Ruddlesden-Popper Sr2TiO4, (001) surface plane, slab: large; the study of adsorption in HSE06 (starting from r²SCAN's structures); E_ads of CO (HSE06) -0.83 eV
Ti8MoC6Sb2 (Pc); r²SCAN; net magnetization 0.00 μB per atom
Te2Se (P-3m1); r²SCAN+rVV10; mass per unit volume 6.53 g cm⁻³; energy above the lowest-energy combination of other phases 83 meV atom⁻¹; cohesion energy 2.51 eV/atom; electronic density of states at the Fermi level N(EF) 0.29 per eV per atom
YTaBe2Si2 (P-3m1); r²SCAN; theoretical band-gap energy 0.00 eV
Ba3PdRu2O9 (P63/mmc); r²SCAN; net magnetization 0.00 μB per atom
Zn3In3As4Te2 (P-4m2); r²SCAN+rVV10; mean atomic volume 26.9 Å³/atom
ZrWMo (Imma), (013) surface plane; GGA-PBEsol; surface energy σ 2.98 J m⁻²
TbFeB4 (Pbam), (211) surface plane; r²SCAN; surface energy σ 2.21 J m⁻²
CsAg2VSe3S (Ama2); r²SCAN; theoretical band-gap energy 1.04 eV
Ho2LuRu2Si3 (Cmcm); r²SCAN; ΔHf -0.94 eV/atom
In4Si3P3N13 (P-43n); r²SCAN; net magnetization 0.00 μB per atom
AlSi2S (P-3m1), (0001) surface; r²SCAN; IP 4.69 eV
TlSc3(BO3)4 (R32); G0W0 with spin-orbit coupling; theoretical band-gap energy 3.49 eV
Ti3Au2C2 (R-3m); r²SCAN; ΔHf -0.77 eV/atom
Ba4PbZn2Ge3O14 (P21); r²SCAN; shear modulus μ 31 GPa; modulus of elasticity 81 GPa
ZrNi2Si2 (I4/mmm), (112) surface plane, ISPIN = 1; r²SCAN; workfunction 4.65 eV